DFT results

| Formula | Space group | System | Theory | Remark | Result |
|---|---|---|---|---|---|
| the gas-phase dissociative electron attachment e⁻ + MoCl2(NH2) → MoCl(NH2)⁻ + Cl | - | - | ωB97M-V//ωB97X-D3(BJ) | not checked against measurements; a ground state's spin is unsure | reaction threshold energy from thermochemistry at 0 K 3.08 eV |
| HfSiO4 | I4_1/amd | defect pair of a missing silicon atom and a fluorine-on-oxygen substitution, q = -3, point group Cs | PBEsol at r²SCAN's lattice | - | shortest F–Hf bond length at the defect 2.029 Å |
| acetic acid adsorbed on hydroxylated monoclinic HfO2(001), with 7.6 bridging OH per nm² | - | undissociated, 0.95 molecules/nm² | r²SCAN+rVV10 | at best metastable, as a reacted form is lower in r2SCAN+rVV10 | shortest interfacial O-Hf bond, adsorbate O to substrate Hf 2.29 Å; H-bond distance (shortest), adsorbate O-H donor, H···O acceptor 1.54 Å; largest Δd(O-H) on adsorption 0.060 Å; largest Δd(C-O) on adsorption -0.059 Å; largest Δd(C-C) on adsorption -0.007 Å |
| N at the coincidence interface of Ru(0001) with Ti(0001) | - | most stable interstitial site, one solute atom per 1.01 nm², matched at 16:13 surface cells, rotated by 13.9°, Ti strained by 2.2% and 2.2% | DFT (r2SCAN) | not checked against measurements; an idealized interface, with no sites tried inside the Ti | energy change on moving the solute from an interstitial site in bulk Ru to the segregation site -3.92 eV |
| gaseous HfCl3(OPh)⁺ | - | doublet, cation of: trichloro(phenoxo)hafnium | ωB97X-D3(BJ) | - | hafnium–chlorine distance (centre to ligand) 2.294 Å; distance between Hf and O 2.019 Å; smallest ∠(Cl–Hf–Cl) 112 degrees; θ_max(Cl–Hf–Cl) 113 degrees; θ_min(Cl–Hf–O) 105 degrees; max. bond angle Cl-Hf-O 107 degrees |
| polar orthorhombic (Pca21) ZrO2 with Al on 6.25% of the cation sites, Ge on 3.12% of the cation sites and compensating vacancies on 1.56% of the O sites | - | stress-free, one quasi-random Zr29Al2GeO63 cell | DFT (LDA) | not checked against measurements; the polar phase is strongly distorted | lattice constant a 5.191 Å; b-axis length 4.982 Å; unit-cell dimension along the c axis 5.017 Å |
| aqueous Ge(SiH3)(OH)2-SiH3 + OH⁻ reaction (Ge–Si cleavage, SiGe cluster model) | - | with 3 extra explicit water molecules and 1 M etchant, via an associative route | ωB97M-V/SMD//B3LYP-D4 | this method missed its lab check; the change with temperature is unreliable; ωB97M-V's barriers for Ge and SiGe are far above those from measured etch rates | ΔG‡ at 80 °C (maximum rise in G from the reactants or any prior minimum) 87.9 kJ mol⁻¹; log10 of the reaction rate per bond in 1/s from the Eyring equation at 80 °C with 1 M etchant -0.1 |
| surface reaction CH3CH2I_ads → CH2CH2I_ads + H_ads on Ru(0001) with 5.9 × 10¹⁴ cm⁻² of preadsorbed CH3 | - | slab area 1.02 × 10⁻¹⁴ cm² per cell | r²SCAN+rVV10//rev-vdW-DF2 | the same calculation in rev-vdW-DF2 missed its lab check on clean surfaces' barriers; the saddle is mainly another motion than the bond's breaking; the clean surface's value is doubtful; further bonds break past the saddle; the top lies below the separated reactants or products | coverage-induced shift of the transition-state energy from its clean-surface value, both relative to the gas phase 0.67 eV |
| RuAl | Pm-3m | free-standing (110) slab, 0.63 nm thick,, 3 layers of atoms, upper face decorated with ordered fluorine adatoms (7.9 nm⁻²), J ∥ [001], T = 300 K | DFT (r2SCAN) | not checked against measurements | ballistic conductance per unit width 7.54 G₀/nm; Sharvin conductance per unit cross section G_Sh/A 0.924 ×10¹⁵ S/m²; area-normalized ballistic conductance relative to bulk 0.729; σ/σ_bulk in the constant relaxation time approximation with τ = τ_bulk 0.552; ballistic conductance relative to the clean film along the same crystal direction 0.901 |
| bare tetragonal SrTiO3(001), SrO-ended | - | etch step CH2F2(g) → CH2F (on 1 O and 1 Sr) + F (on 2 Sr) (CH2F2 breaking its C-F bond), 1.21 nm² cell | transition-state theory on r²SCAN+rVV10 | not checked against measurements | log10 of the rate per vacant site in s⁻¹ for barrier crossing from the gas phase, 1 Torr and 25 °C -20.7; log10 of the rate per vacant site in s⁻¹ for barrier crossing from the gas phase, 1 Torr and 250 °C -11.0; log10 of the rate per vacant site in s⁻¹ for barrier crossing from the gas phase, 1 Torr and 600 °C -5.6; log10 of the rate coefficient in s⁻¹ for crossing the activation barrier from the adsorbed state, 25 °C -18.5; log10 of the rate coefficient in s⁻¹ for crossing the activation barrier from the adsorbed state, 250 °C -5.3; log10 of the rate coefficient in s⁻¹ for crossing the activation barrier from the adsorbed state, 600 °C 1.8 |
| beta-Si3N4 | P63/m | Au on Si's site, charge +1, spin 1, about C1 symmetry, nucleus: Au with 4 N at 1.94 to 2.14 Å, part of the defect, 1.94 Å from the atom with the most spin | hybrid DFT (HSE06) | transition-metal guests' couplings missed their lab check; the orbital term is left out, and may be large | A_iso(¹⁹⁷Au) -82.4 MHz; axial hyperfine constant b of the ¹⁹⁷Au nucleus (where A∥ = a + 2b) 9.26 MHz |
| surface obtained from bare rutile TiO2(110) by removing 5.2 O per nm² and incorporating 2 Br for every O lost | - | periodic surface cell, 1.15 nm² in area | r²SCAN+rVV10 | a rebuilt layer, which a real surface needn't reach; from a provisional projection; sensitive to the slab's thickness | average Br–Ti ICOHP of added Br bonded to 2 Ti -2.44 eV; ICOBI bond index of the Br–Ti bonds, averaged over added Br with Ti coordination number 2 0.49 |